{"compound": "thermal ALD of nickel films on Ni(111) from Ni(CO)4, with N2O as the second reactant", "system": "doses: 10 Pa for 2 s then 100 Pa for 10 s, with 5 s purges", "method": "a mean-field microkinetic model on RPBE//rev-vdW-DF2 (worse than guessing on published processes)", "remark": "this model missed its lab check; the model has no sink for the precursor's carbon, so any that stays limits growth; unlimited, CVD-like growth from an endless supply of gas", "net GPC (Ni, 100 °C) [atoms/nm²]": 740, "net GPC (Ni, 200 °C) [atoms/nm²]": 80000, "net GPC (Ni, 300 °C) [atoms/nm²]": 170000, "net GPC (Ni, 400 °C) [atoms/nm²]": 160000}